alpha-quartz germanium oxide, V_O, charge +1, spin 1/2, about C1 symmetry, nucleus: Ge with 3 O at 1.76 to 1.77 Å, with the most spin
functional: HSE06
remark: this charge is never the stable one; the isotropic part lacks core polarization
isotropic ⁷³Ge hyperfine coupling a: -626 MHz
axial ⁷³Ge hyperfine coupling b (A∥ = a + 2b): -22.2 MHz